With WC, we obtain for Na$_{6}$BaSb [R$\bar{3}$m] an atomic volume of 35.2 Å³/atom.
Calculations on Hf4MnCu [P4/mmm] (+0.5% uniaxial strain along [100]) with PET-OMat-S (machine-learned potential) yield an atomic volume of 18.3 Å³/atom.
Calculations on TiRu3Al5 [Imm2] (at 5 GPa) with r2SCAN yield an atomic volume of 16.2 Å³/atom.
With r2SCAN, we obtain for In$_{5}$Zn$_{2}$Hf$_{4}$ [P2/m] an atomic volume of 20.4 Å³/atom.